- C$_{18}$H$_{14}$O$_2$S$_2$ [P$\bar{1}$], under 4 GPa pressure: OFR2 (remark: doubtful) electron effective mass m* 0.93 m0
- ZnNbVO6 [Cm], -1% uniaxial strain along [100]: r2SCAN (remark: doubtful) electron effective mass m* 2.46 m0
- Pb3Cd2S3Te2 [R3m], +1.5% uniaxial strain along [1-100]: PBEsol electron effective mass m* 0.22 m0
- C$_2$F$_6$Br$_5$SeTa [Cmc2$_1$]: rVV10 (remark: doubtful) electron effective mass m* 2.96 m0
- C$_{12}$H$_4$Cl$_4$S$_4$ [P2$_1$/c], under 2 GPa pressure: rVV10 (remark: doubtful) electron effective mass m* 5.50 m0
- C4Br4S3 [P-1]: LDA (remark: doubtful) electron effective mass m* 1.94 m0
- tetragonal tungsten bronze Nb$_5$Li$_2$K$_3$O$_{15}$ [P4/mbm], biaxial ε$_∥$ = -1.5%, (110) plane: PBEsol electron effective mass m* 0.50 m0
- LiSeAsS [Cm]: MN12-SX (remark: doubtful) electron effective mass m* 0.12 m0